Crystal & Space group & Functional & Remark & Heat of formation [eV/atom] \\
\hline
Y$_2$S$_2$BrI & Pmm2 & HSE06+D3(BJ) & - & -2.37 \\
NaCsTeBr$_4$Cl$_2$ & C2 & rSCAN & doubtful: it includes the strain energy of another functional's geometry & -1.26 \\